Simulation summary

We ran r2SCAN+rVV10//rev-vdW-DF2 on the reaction dmpd* → CH3C(CH)CHC(CH2)CH3* + H* on Ru(0001) (dmpd: 2,4-dimethylpentadienyl) (remark: the same calculation in rev-vdW-DF2 missed its lab check) and found that its forward barrier Ea,fwd, referenced to the adsorbed reactant is 0.30 eV. When the reaction cyclo[CH2CH2CH2CHCHCH]* → chd* + H* on Mo(111) (chd: 1,3-cyclohexadiene) is calculated with optB88-vdW//rev-vdW-DF2 (remark: the same calculation in rev-vdW-DF2 missed its lab check), the forward barrier Ea,fwd, referenced to the adsorbed reactant is 0.27 eV.